DFT results

According to PBEsol on r2SCAN geometries, Ir on Pd's site in Pd2Si [P-62m] (the lowest of the inequivalent sites) (remark: not checked against measurements) has a solution energy of Ir relative to bulk Ir and bulk Pd of 0.43 eV.
At the r2SCAN meta-GGA level, an extra Ta atom in amorphous SiO2 (charge +1, Fermi level at mid-gap, mean over cells' lowest sites) (remark: not checked against measurements; a learned potential made the glass) shows an E_sol vs. bulk Ta of 3.40 eV and a solution energy (atomic Ta reference) of -4.51 eV.
At the optB86b-vdW on r2SCAN geometries level, a La_Ir center in tetragonal IrO₂ [P4₂/mnm] (remark: not checked against measurements) shows a solution energy of La relative to bulk La and bulk Ir of -3.91 eV.
At the optB86b-vdW on r2SCAN geometries level, a Rh_Ir center in cubic IrAl [Pm3̄m] (remark: not checked against measurements) shows a solution energy of Rh relative to bulk Rh and bulk Ir of -0.31 eV.
According to RPBE on rescaled r2SCAN geometries, phosphorus trapped by the tungsten vacancy in tetragonal WSi₂ [I4/mmm] (P coordinated by 7 Si and 1 W, vacancy formation energy included, P referenced to P2 gas and removed W to elemental W) (remark: not checked against measurements; vacancy energies converge slowly with the cell's size in this crystal) has a solution energy E_sol excluding zero-point energy of 4.08 eV and an energy of solution corrected for zero-point vibrations using r2SCAN frequencies of 4.11 eV.
At the r2SCAN meta-GGA level, a Sb_C center in cubic TaC [Fm3̄m] (chemical potentials bounded by the elemental phases or spontaneous vacancy formation, competing compounds not considered) (remark: not checked against measurements; may not be converged with the cell's size) shows a dissolution energy of Sb from bulk Sb (Ta-rich) of 7.93 eV and a dissolution energy of Sb from bulk Sb (C-rich) of 8.56 eV.
According to PBEsol on r2SCAN geometries, a Si_Hf center in hexagonal Hf [P6₃/mmc] (remark: not checked against measurements) has a Si defect formation energy (reference: elemental bulk Si) of -0.83 eV.
According to r2SCAN meta-GGA, O trapped at a vacancy of Ta in TaB2 [P6/mmm] (O next to 2 B, including the vacancy's formation, O taken from O2 gas, removed Ta referred to the pure element) (remark: not checked against measurements; the real crystal is probably full of vacancies, unlike this ideal one) has a solution energy E_sol excluding zero-point energy of 0.64 eV and a dissolution energy including zero-point vibrational energy of 0.70 eV.